DFT results

NaNi2Ge2 (I-42m), (213)-oriented surface, spin polarisation off | DFT-r2SCAN | surface formation energy 0.93 J/m2